Simulation summary

- Zr8ZnY7N16 in #2: DFT-r2SCAN density 6.57 g/cm³, energy above competing phases 48 meV/atom, cohesive energy 6.61 eV/atom, states at Fermi level 0.23 per eV per atom
- (101) V2Zr2C3 surface in #12: DFT-r2SCAN work function 3.70 eV
- Al2TeO6 in #136: DFT-HSE06 net moment 0.00 μB per atom
- TaV5C6 in C2/m: DFT-PBEsol net moment 0.00 μB per atom
- GaCdSbTe in #160: a fit to the RPA's screening (on r2SCAN's bands) inverse range of the screening 1.14 Å⁻¹
- Er3Rh3Ga8 in Immm, interstitial N: DFT-r2SCAN (remark: 4f moments left out) binding energy of one added N atom 0.10 eV, volume that one added N atom takes up 8.5 Å³, change of the cell's net moment with one N atom added 0.00 μB
- Be2ZnS3 in #36: DFT-r2SCAN energy of formation -1.13 eV per atom
- Ga4Pr in #74: DFT-r2SCAN (remark: 4f moments left out) net moment 0.00 μB per atom
- (20-1) Zn15HgSi8O40 surface in #1: DFT-r2SCAN surface energy 0.68 J/m²
- Ho2O3 in C2/m: DFT-r2SCAN density 9.33 g/cm³, energy above competing phases 32 meV/atom [measured: Ho2O3 (Ia-3): density = 8.41 g/cm³]
- boron trioxide-II: DFT-r2SCAN energy of formation -2.53 eV per atom [measured: B2O3 (phase not stated): formation enthalpy = -1273 kJ/mol, or -2.639 eV/atom (298 K)]
- CaTl4Cl6 in #167: r2SCAN+rVV10 density 5.42 g/cm³, energy above competing phases 23 meV/atom, cohesive energy 3.41 eV/atom